First-principles data

[HSE06 at r2SCAN's lattice] α-Al2O3 in R-3c, complex formed by substitutional Zn on the Al site and a H interstitial defect, charge 0, C1 symmetry, local vibrational mode: the highest of 3, mainly a stretch of O-H (remark: rough, as the stretch pulls hard on its neighbours): ω_harm = 3282 cm-1